Q: What does r2SCAN+D3(BJ)-ATM give for Ag2HgGeSe2Te2 (Fmm2) (ε_[100] = +1.5%, uniaxial)?
A: The energy relative to the unstrained cell is 0.611 meV/atom and the uniaxial stress, positive in tension is 0.436 GPa.

Q: What does PET-OMat-S (machine-learned potential) give for the barium iron oxide BaFeO3 (Pm-3m) ((001)-plane biaxial strain: -2.25%)?
A: The energy relative to the unstrained cell is 9.692 meV/atom and the mean in-plane stress, positive in tension is -5.417 GPa.

Q: What does GGA-PBEsol give for CsRbPb2STe2 (Cm) (+5.4% shear, axes [001] and [010])?
A: The energy relative to the unstrained cell is 1.958 meV/atom and the shear stress is 0.231 GPa.

Task: estimate the PET-OMAD-S+D3(BJ) (machine-learned potential) result for HRhS2 (Pmn21) (+2% biaxial strain in the (010) plane, other dimensions held).
Answer: energy relative to the unstrained cell 7.900 meV/atom and mean in-plane stress, positive in tension 4.113 GPa